DFT results

Crystal	Functional	Remark	Result
amorphous Si55Al27Y18 oxynitride with 20% N	a learned potential	-	density 3.143 g/cm³; number density 77.40 atoms/nm³; mean coordination of the cations 4.513
a-Mo$_{60}$Nb$_{40}$	DFT (r2SCAN)	a learned potential made the glass	density 9.220 g/cm³; mean coordination 13.0; mean bond length 2.943 Å; formation energy 0.250 eV/atom
a-Co$_{44}$Fe$_{40}$Y$_{16}$	DFT (r2SCAN)	a learned potential made the glass	density 7.150 g/cm³; mean coordination 12.2; mean bond length 2.711 Å; formation energy 0.0316 eV/atom
melt-quenched amorphous Se$_{47}$Te$_{39}$P$_{14}$	r2SCAN+rVV10	a learned potential made the glass	density 4.755 g/cm³; Young's modulus 17.1 GPa; mean coordination 2.26; mean bond length 2.518 Å; formation energy 0.0802 eV/atom
melt-quenched amorphous ZrO$_2$/CaO/B$_2$O$_3$-doped SiO$_2$ (9.3 mol% ZrO$_2$, 5.2 mol% CaO and 3.1 mol% B$_2$O$_3$)	r2SCAN+rVV10	a learned potential made the glass	density 2.470 g/cm³; Young's modulus 59.2 GPa; mean coordination of the cations 4.14; mean bond length 1.717 Å; formation energy -3.01 eV/atom
amorphous Si52K30B10P8 oxide	r2SCAN+rVV10	a learned potential made the glass	density 2.289 g/cm³; Young's modulus 35.5 GPa; mean coordination of the cations 4.78; mean bond length 2.139 Å; formation energy -2.74 eV/atom
a-Ca$_{70}$Zr$_{20}$B$_5$La$_5$	DFT (r2SCAN)	a learned potential made the glass	density 2.398 g/cm³; mean coordination 12.0; mean bond length 3.708 Å; formation energy 0.136 eV/atom
melt-quenched amorphous Al$_2$O$_3$-MgO-SiO$_2$-TiO$_2$ (molar ratio 25.4:45.1:16.9:12.5)	a learned potential	-	density 2.877 g/cm³; number density 82.40 atoms/nm³; mean coordination of the cations 4.531
melt-quenched amorphous Sb$_{40}$Se$_{50}$Te$_{10}$	r2SCAN+rVV10	a learned potential made the glass	density 5.316 g/cm³; Young's modulus 18.8 GPa; mean coordination 2.55; mean bond length 2.687 Å; formation energy -0.164 eV/atom
melt-quenched amorphous ZrO$_2$-Nb$_2$O$_5$ (molar ratio 71:29)	r2SCAN+rVV10	a learned potential made the glass	density 5.158 g/cm³; Young's modulus 119 GPa; mean coordination of the cations 6.34; mean bond length 2.073 Å; formation energy -3.28 eV/atom
a-Fe$_{51}$Co$_{34}$B$_{15}$	DFT (r2SCAN)	a learned potential made the glass	density 7.810 g/cm³; mean coordination 12.3; mean bond length 2.482 Å; formation energy 0.0293 eV/atom
melt-quenched amorphous Si$_{0.52}$Al$_{0.29}$Y$_{0.19}$O$_{0.88}$N$_{0.59}$	r2SCAN+rVV10	a learned potential made the glass	density 3.350 g/cm³; Young's modulus 134 GPa; mean coordination of the cations 4.48; mean bond length 1.904 Å; formation energy -2.40 eV/atom